Task: estimate the DFT-r2SCAN result for MgTaN2 in R-3m.
Answer: D_calc 9.34 g/cm3, energy relative to the most stable decomposition products 95 meV atom⁻¹, cohesion energy 6.08 eV atom⁻¹ and electronic density of states at the Fermi level N(E_F) 0.25 per eV per atom

Q: What does r2SCAN+rVV10 give for ordered Ga0.75Al0.25Se in P63mc?
A: The D_calc is 4.65 g/cm3, the energy relative to the most stable decomposition products is 17 meV atom⁻¹ and the cohesion energy is 3.67 eV atom⁻¹.